First-principles data

HSE06 run on wurtzite GaN [P63mc], As on N's site next to a vacancy of N, charge 0, spin 1/2, about Cs symmetry, nucleus: Ga with 3 N at 1.94 to 1.99 Å, with the most spin, mean of 2 alike finished: ⁶⁹Ga quadrupolar coupling constant CQ = 27.5 MHz, quadrupolar asymmetry parameter ηQ = 0.32, integrated spin magnetization in the atom's Voronoi volume = 0.172 electrons, atomic s spin population ρs (PAW sphere) = 0.039 electrons, p-projected spin magnetization within the atom's PAW sphere = 0.055 electrons, d-projected spin magnetization within the atom's PAW sphere = 0.007 electrons